First-principles data

Ti3WC4 (R-3m), (10-14) surface by DFT-r2SCAN -> work function φ 4.10 eV
Cr<sub>2</sub>Si(3 3 2) (#140) by DFT-r2SCAN -> work function φ 4.42 eV
Ir<sub>2</sub>PTb(2 1 1) (#62) by DFT-r2SCAN -> work function φ 4.11 eV
Pt2Cu (P-3m1), (0001) surface by DFT-r2SCAN -> work function φ 5.67 eV